transition-state theory on PBE0-D3(BJ) run on the gas-phase reaction BiH2(NHtBu) → BiH + tBuNH2 (remark: not checked against measurements; the products need a change of spin) finished: log10 of the high-pressure-limit rate constant in s⁻¹ at 200 °C = -1.9, log10 of the high-pressure-limit rate constant in s⁻¹ at 300 °C = 0.8, log10 of the high-pressure-limit rate constant in s⁻¹ at 400 °C = 2.6
transition-state theory on r2SCAN-D4//PBE0-D3(BJ) run on gas-phase reaction PH2(NHMe) → PH + MeNH2 (remark: not checked against measurements; the products need a change of spin) finished: log10 of the high-pressure-limit rate constant in s⁻¹ at 200 °C = -11.0, log10 of the high-pressure-limit rate constant in s⁻¹ at 300 °C = -6.8, log10 of the high-pressure-limit rate constant in s⁻¹ at 400 °C = -3.8
transition-state theory on PBE0-D3(BJ) run on gas-phase reaction InEt2(hmds) → InHEt(hmds) + C2H4, hmds: bis(trimethylsilyl)amido (remark: not checked against measurements) finished: log10 of the high-pressure-limit rate constant in s⁻¹ at 200 °C = -6.9, log10 of the high-pressure-limit rate constant in s⁻¹ at 300 °C = -3.4, log10 of the high-pressure-limit rate constant in s⁻¹ at 400 °C = -0.9
transition-state theory on ωB97M(2)//PBE0-D3(BJ) run on the gas-phase reaction SbH2(iBu) → SbH3 + Me2C=CH2 (remark: not checked against measurements) finished: log10 of the high-pressure-limit rate constant in s⁻¹ at 200 °C = -14.4, log10 of the high-pressure-limit rate constant in s⁻¹ at 300 °C = -9.5, log10 of the high-pressure-limit rate constant in s⁻¹ at 400 °C = -6.0
transition-state theory on CCSD(T)//PBE0-D3(BJ) run on gas-phase reaction SiMe3(NHEt) → SiMe3(NH2) + C2H4 (remark: not checked against measurements) finished: log10 of the high-pressure-limit rate constant in s⁻¹ at 200 °C = -19.0, log10 of the high-pressure-limit rate constant in s⁻¹ at 300 °C = -13.4, log10 of the high-pressure-limit rate constant in s⁻¹ at 400 °C = -9.4
transition-state theory on PBE0-D3(BJ) run on the gas-phase reaction BH2(SMe) → BH + MeSH (remark: not checked against measurements; the saddle lies below the separated products) finished: log10 of the high-pressure-limit rate constant in s⁻¹ at 200 °C = -35.2, log10 of the high-pressure-limit rate constant in s⁻¹ at 300 °C = -26.0, log10 of the high-pressure-limit rate constant in s⁻¹ at 400 °C = -19.5
transition-state theory on r2SCAN-D4//PBE0-D3(BJ) run on gas-phase reaction Hf(NEt2)(OMe)3 → Hf(NHEt)(OMe)3 + C2H4 (remark: not checked against measurements) finished: log10 of the high-pressure-limit rate constant in s⁻¹ at 200 °C = -16.3, log10 of the high-pressure-limit rate constant in s⁻¹ at 300 °C = -11.1, log10 of the high-pressure-limit rate constant in s⁻¹ at 400 °C = -7.5
transition-state theory on CCSD(T)//PBE0-D3(BJ) run on gas-phase reaction SiH3(OH) → SiH2 + H2O (remark: not checked against measurements) finished: log10 of the high-pressure-limit rate constant in s⁻¹ at 200 °C = -23.7, log10 of the high-pressure-limit rate constant in s⁻¹ at 300 °C = -17.2, log10 of the high-pressure-limit rate constant in s⁻¹ at 400 °C = -12.6
transition-state theory on r2SCAN-D4//PBE0-D3(BJ) run on the gas-phase reaction Si(NHiPr)(OMe)3 → Si(NH2)(OMe)3 + propene (remark: not checked against measurements) finished: log10 of the high-pressure-limit rate constant in s⁻¹ at 200 °C = -19.3, log10 of the high-pressure-limit rate constant in s⁻¹ at 300 °C = -13.6, log10 of the high-pressure-limit rate constant in s⁻¹ at 400 °C = -9.6
transition-state theory on ωB97M(2)//PBE0-D3(BJ) run on gas-phase reaction ZrCp(NMe2)3 → ZrCpH(NMe2)2 + MeN=CH2 (remark: not checked against measurements) finished: log10 of the high-pressure-limit rate constant in s⁻¹ at 200 °C = -8.1, log10 of the high-pressure-limit rate constant in s⁻¹ at 300 °C = -4.5, log10 of the high-pressure-limit rate constant in s⁻¹ at 400 °C = -1.9
transition-state theory on ωB97M-V//PBE0-D3(BJ) run on gas-phase reaction InH2(NCO) → InH + HNCO (remark: not checked against measurements) finished: log10 of the high-pressure-limit rate constant in s⁻¹ at 200 °C = -9.7, log10 of the high-pressure-limit rate constant in s⁻¹ at 300 °C = -5.6, log10 of the high-pressure-limit rate constant in s⁻¹ at 400 °C = -2.7
transition-state theory on r2SCAN-D4//PBE0-D3(BJ) run on gas-phase reaction Zr(NHtBu)(OMe)3 → Zr(NH2)(OMe)3 + Me2C=CH2 (remark: not checked against measurements) finished: log10 of the high-pressure-limit rate constant in s⁻¹ at 200 °C = -17.1, log10 of the high-pressure-limit rate constant in s⁻¹ at 300 °C = -11.7, log10 of the high-pressure-limit rate constant in s⁻¹ at 400 °C = -7.9
transition-state theory on CCSD(T)//PBE0-D3(BJ) run on gas-phase reaction GeH3(OiPr) → GeH4 + Me2CO (remark: not checked against measurements) finished: log10 of the high-pressure-limit rate constant in s⁻¹ at 200 °C = -16.6, log10 of the high-pressure-limit rate constant in s⁻¹ at 300 °C = -11.5, log10 of the high-pressure-limit rate constant in s⁻¹ at 400 °C = -7.8
transition-state theory on CCSD(T)//PBE0-D3(BJ) run on gas-phase reaction BiH2(SH) → BiH + H2S (remark: not checked against measurements; the products need a change of spin) finished: log10 of the high-pressure-limit rate constant in s⁻¹ at 200 °C = -0.4, log10 of the high-pressure-limit rate constant in s⁻¹ at 300 °C = 2.0, log10 of the high-pressure-limit rate constant in s⁻¹ at 400 °C = 3.7
transition-state theory on r2SCAN-D4//PBE0-D3(BJ) run on gas-phase reaction InH2Br → InH + HBr (remark: not checked against measurements) finished: log10 of the high-pressure-limit rate constant in s⁻¹ at 200 °C = -3.9, log10 of the high-pressure-limit rate constant in s⁻¹ at 300 °C = -0.8, log10 of the high-pressure-limit rate constant in s⁻¹ at 400 °C = 1.3
transition-state theory on CCSD(T)//PBE0-D3(BJ) run on gas-phase reaction GaEt → GaH + C2H4 (remark: not checked against measurements; the saddle lies below the separated products) finished: log10 of the high-pressure-limit rate constant in s⁻¹ at 200 °C = 1.7, log10 of the high-pressure-limit rate constant in s⁻¹ at 300 °C = 3.6, log10 of the high-pressure-limit rate constant in s⁻¹ at 400 °C = 5.0
transition-state theory on ωB97M-V//PBE0-D3(BJ) run on gas-phase reaction AsH2(nPr) → AsH3 + propene (remark: not checked against measurements) finished: log10 of the high-pressure-limit rate constant in s⁻¹ at 200 °C = -16.9, log10 of the high-pressure-limit rate constant in s⁻¹ at 300 °C = -11.5, log10 of the high-pressure-limit rate constant in s⁻¹ at 400 °C = -7.8
transition-state theory on CCSD(T)//PBE0-D3(BJ) run on gas-phase reaction SiH3(tBu) → SiH4 + Me2C=CH2 (remark: not checked against measurements) finished: log10 of the high-pressure-limit rate constant in s⁻¹ at 200 °C = -27.1, log10 of the high-pressure-limit rate constant in s⁻¹ at 300 °C = -20.0, log10 of the high-pressure-limit rate constant in s⁻¹ at 400 °C = -15.0
transition-state theory on PBE0-D3(BJ) run on gas-phase reaction SnMe3(NHEt) → SnHMe3 + HN=CHMe (remark: not checked against measurements) finished: log10 of the high-pressure-limit rate constant in s⁻¹ at 200 °C = -13.4, log10 of the high-pressure-limit rate constant in s⁻¹ at 300 °C = -8.7, log10 of the high-pressure-limit rate constant in s⁻¹ at 400 °C = -5.5
transition-state theory on PBE0-D3(BJ) run on the gas-phase reaction Ge(OEt)4 → GeH(OEt)3 + MeCHO (remark: not checked against measurements) finished: log10 of the high-pressure-limit rate constant in s⁻¹ at 200 °C = -14.3, log10 of the high-pressure-limit rate constant in s⁻¹ at 300 °C = -9.5, log10 of the high-pressure-limit rate constant in s⁻¹ at 400 °C = -6.0
transition-state theory on r2SCAN-D4//PBE0-D3(BJ) run on gas-phase reaction SbH2(OEt) → SbH2(OH) + C2H4 (remark: not checked against measurements) finished: log10 of the high-pressure-limit rate constant in s⁻¹ at 200 °C = -12.4, log10 of the high-pressure-limit rate constant in s⁻¹ at 300 °C = -7.7, log10 of the high-pressure-limit rate constant in s⁻¹ at 400 °C = -4.5
transition-state theory on PBE0-D3(BJ) run on the gas-phase reaction RuHBr2 → RuBr + HBr (remark: not checked against measurements; the saddle lies below the separated products; spin-orbit coupling is treated only roughly) finished: log10 of the high-pressure-limit rate constant in s⁻¹ at 200 °C = -7.4, log10 of the high-pressure-limit rate constant in s⁻¹ at 300 °C = -3.3, log10 of the high-pressure-limit rate constant in s⁻¹ at 400 °C = -0.4
transition-state theory on r2SCAN-D4//PBE0-D3(BJ) run on gas-phase reaction AlH2(iPr) → AlH3 + propene (remark: not checked against measurements; the saddle lies below the separated products) finished: log10 of the high-pressure-limit rate constant in s⁻¹ at 200 °C = 2.1, log10 of the high-pressure-limit rate constant in s⁻¹ at 300 °C = 3.9, log10 of the high-pressure-limit rate constant in s⁻¹ at 400 °C = 5.3
transition-state theory on ωB97M-V//PBE0-D3(BJ) run on gas-phase reaction AlH2(NH2) → AlH + NH3 (remark: not checked against measurements; the program warned about an electronic state) finished: log10 of the high-pressure-limit rate constant in s⁻¹ at 200 °C = -19.8, log10 of the high-pressure-limit rate constant in s⁻¹ at 300 °C = -13.9, log10 of the high-pressure-limit rate constant in s⁻¹ at 400 °C = -9.8
transition-state theory on PBE0-D3(BJ) run on gas-phase reaction MoO2HBr → MoO2 + HBr (remark: not checked against measurements; the saddle lies below the separated products; the products need a change of spin) finished: log10 of the high-pressure-limit rate constant in s⁻¹ at 200 °C = -16.5, log10 of the high-pressure-limit rate constant in s⁻¹ at 300 °C = -10.6, log10 of the high-pressure-limit rate constant in s⁻¹ at 400 °C = -6.5
transition-state theory on CCSD(T)//PBE0-D3(BJ) run on gas-phase reaction Te(NEtMe)2 → Te(NHMe)(NEtMe) + C2H4 (remark: not checked against measurements) finished: log10 of the high-pressure-limit rate constant in s⁻¹ at 200 °C = -15.6, log10 of the high-pressure-limit rate constant in s⁻¹ at 300 °C = -10.5, log10 of the high-pressure-limit rate constant in s⁻¹ at 400 °C = -7.0
transition-state theory on ωB97M-V//PBE0-D3(BJ) run on the gas-phase reaction Sn(NEtMe)2 → SnH(NEtMe) + MeN=CHMe (remark: not checked against measurements) finished: log10 of the high-pressure-limit rate constant in s⁻¹ at 200 °C = -1.3, log10 of the high-pressure-limit rate constant in s⁻¹ at 300 °C = 1.4, log10 of the high-pressure-limit rate constant in s⁻¹ at 400 °C = 3.2
transition-state theory on ωB97M-V//PBE0-D3(BJ) run on gas-phase reaction InH2(NHMe) → InH + MeNH2 (remark: not checked against measurements) finished: log10 of the high-pressure-limit rate constant in s⁻¹ at 200 °C = -10.1, log10 of the high-pressure-limit rate constant in s⁻¹ at 300 °C = -6.0, log10 of the high-pressure-limit rate constant in s⁻¹ at 400 °C = -3.1
transition-state theory on ωB97M-V//PBE0-D3(BJ) run on gas-phase reaction Hf(nBu)(NMe2)3 → HfH(NMe2)3 + C4H8, C4H8: 1-butene (remark: not checked against measurements) finished: log10 of the high-pressure-limit rate constant in s⁻¹ at 200 °C = -2.0, log10 of the high-pressure-limit rate constant in s⁻¹ at 300 °C = 0.6, log10 of the high-pressure-limit rate constant in s⁻¹ at 400 °C = 2.4
transition-state theory on ωB97M-V//PBE0-D3(BJ) run on the gas-phase reaction ZrCp(OiPr)3 → ZrCpH(OiPr)2 + Me2CO (remark: not checked against measurements; the saddle lies below the separated products) finished: log10 of the high-pressure-limit rate constant in s⁻¹ at 200 °C = -8.4, log10 of the high-pressure-limit rate constant in s⁻¹ at 300 °C = -4.7, log10 of the high-pressure-limit rate constant in s⁻¹ at 400 °C = -2.1
transition-state theory on ωB97M-V//PBE0-D3(BJ) run on gas-phase reaction AsH2(vinyl) → AsH3 + C2H2 (remark: not checked against measurements) finished: log10 of the high-pressure-limit rate constant in s⁻¹ at 200 °C = -27.4, log10 of the high-pressure-limit rate constant in s⁻¹ at 300 °C = -20.3, log10 of the high-pressure-limit rate constant in s⁻¹ at 400 °C = -15.3
transition-state theory on ωB97M(2)//PBE0-D3(BJ) run on gas-phase reaction GaEtCl2 → GaHCl2 + C2H4 (remark: not checked against measurements) finished: log10 of the high-pressure-limit rate constant in s⁻¹ at 200 °C = -9.9, log10 of the high-pressure-limit rate constant in s⁻¹ at 300 °C = -5.9, log10 of the high-pressure-limit rate constant in s⁻¹ at 400 °C = -3.1